[r2SCAN meta-GGA] scandium(III) oxide(1 0 0) surface (No. 12), 5.6 Å film: computed smallest direct gap = 4.346 eV [experiment: bulk Sc2O3 (Ia-3): band gap 5.7 eV]
[HSE06 hybrid DFT] SnSSe (No. 31), two-dimensional crystal, 2 layers: computed smallest direct gap = 1.720 eV